compound; system; functional; remark; theoretical band gap of the undoped host [eV]
4H-SiC:Te (P63mc, [Te] = 1.0×10²¹ cm⁻³, 2.08% of Si sites); neutral dopant in a periodic supercell, hexagonal site with 4 C neighbors, undoped r2SCAN lattice parameters, 3m site symmetry, without SOC; DFT (r2SCAN); not checked against measurements; 2.605
Si3Ge (P-4m2) doped with arsenic to 3.8×10²⁰ cm⁻³ (3.12% of the germanium sites); chemically ordered alloy, periodic neutral impurities, r2SCAN lattice of the undoped host, spin-orbit coupling neglected; LAK on r2SCAN geometries; not checked against measurements; 0.928
P-doped SnO2 (P42/mnm, 6.25% of Sn sites substituted, 1.7×10²¹ cm⁻³); periodic neutral impurities, r2SCAN lattice of the undoped host, spin-orbit coupling neglected; LAK on r2SCAN geometries; not checked against measurements; 2.191
4H-SiC (P63mc) with Sn on 2.08% of the C sites (1.0×10²¹ cm⁻³); periodic array of neutral dopants, site beside 4 Si (hexagonal), at the undoped r2SCAN lattice, site symmetry 3m, no spin-orbit coupling; LAK on r2SCAN geometries; not checked against measurements; 3.008
Si3Ge (P-4m2) with B on 2.08% of the Si sites (7.5×10²⁰ cm⁻³); ordered alloy, periodic array of neutral dopants, site beside 4 Si, at the undoped r2SCAN lattice, site symmetry -42m, no spin-orbit coupling; HSE06 on r2SCAN geometries; not checked against measurements; 0.908
In-doped Si (Fd-3m, 2.3×10²⁰ cm⁻³, 0.463 at.% substitutional In); periodic neutral impurities, r2SCAN lattice of the undoped host, spin-orbit coupling neglected; TASK on r2SCAN geometries; not checked against measurements; 1.024
heavily molybdenum-doped β-Ga2O3 (C2/m) with dopants occupying 4.17% of the gallium sites (1.6×10²¹ atoms/cm³); neutral impurity under periodic boundary conditions, site surrounded by 6 O, cell held at the undoped r2SCAN lattice, without spin-orbit coupling; HSE06 on r2SCAN geometries; not checked against measurements; 4.149
4H-SiC:Sn (P63mc, [Sn] = 1.3×10²¹ cm⁻³, 2.78% of C sites); neutral dopant in a periodic supercell, hexagonal site with 4 Si neighbors, undoped r2SCAN lattice parameters, 3m site symmetry, without SOC; HSE06 on r2SCAN geometries; not checked against measurements; 3.137
Si-substituted GaN (P63mc, Ga-site dopant fraction 2.08%, dopant density 9.2×10²⁰ cm⁻³); periodic neutral impurities, r2SCAN lattice of the undoped host, spin-orbit coupling neglected; DFT (r2SCAN); not checked against measurements; 2.326
N-doped Si3Ge (P-4m2, 1.5×10²¹ cm⁻³, 12.5% of Ge sites substituted); ordered alloy, periodic array of neutral dopants, at the undoped r2SCAN lattice, site symmetry m, no spin-orbit coupling; LAK on r2SCAN geometries; not checked against measurements; 0.929
GaAs:Mg (F-43m, N_Mg = 3.4×10²⁰ cm⁻³, 1.56% of Ga sites); periodic neutral impurities, r2SCAN lattice of the undoped host, spin-orbit coupling neglected; TASK on r2SCAN geometries; not checked against measurements; 1.543
N-doped Si (Fd-3m, 3.12 at.% substitutional N, 1.5×10²¹ cm⁻³); periodic dopant array, charge state q = 0, cell fixed to the undoped r2SCAN lattice, local symmetry 3m, no SOC; DFT (r2SCAN); not checked against measurements; 0.779